DFT results

| Formula | Symmetry | Case | Functional | Remark | Result |
|---|---|---|---|---|---|
| Ta₃VRh₄ | I4/mmm | - | r²SCAN+rVV10 | doubtful: it includes the strain energy of another functional's geometry | energy of formation -0.46 eV/atom |
| MgAg2SiS4 | I-42m | - | DFT (PBEsol) | - | static permittivity 8.5 |
| LiCa2AgBr6 | R3 | +4.5% uniaxial strain along [1-100], other dimensions held | sX-LDA | - | theoretical band gap 4.28 eV |
| Ir2Cd3 | P-3m1 | - | optB88-vdW | - | density of states within about 0.2 eV of the Fermi level 0.726 states/eV per atom |
| ordered Hg₀.₅Zn₀.₅Se | Pmc2₁ | - | DD-r²SCANH | - | theoretical smallest direct gap 1.062 eV |
| Ca4AsS2Cl | I4/mmm | - | DFT-LDA | - | volume 23.0 Å³/atom |
| TaRu₂Cu | Fm3̄m | - | PET-OMAD-S (machine-learned potential) | - | lowest optical phonon at the zone centre (negative if imaginary) 152.5 cm⁻¹ |
| CsNaS | P4/nmm | - | PBE0 | - | theoretical band gap 4.36 eV |
| ordered Mg₀.₇₅Cd₀.₁₂₅Zn₀.₁₂₅ | I4/mmm | - | PET-OMat-S (machine-learned potential) | - | volume 21.4 Å³/atom |
| ZnPI | Cmcm | - | rVV10 | - | energy of formation -0.51 eV/atom |
| In₂Ga₂AsSb₃ | Pmm2 | - | PET-OMat-S (machine-learned potential) | - | shear modulus (Hill average) 22.51 GPa; Young's modulus (Hill average) 57.23 GPa; Poisson's ratio (Hill average) 0.271; Vickers hardness (empirical estimate) 3.399 GPa; longitudinal speed of sound in a polycrystal 3.667 km/s; transverse speed of sound in a polycrystal 2.055 km/s |
| Mo2N | R-3m | - | PBEsol+U+SOC | - | density of states within about 0.2 eV of the Fermi level 0.566 states/eV per atom |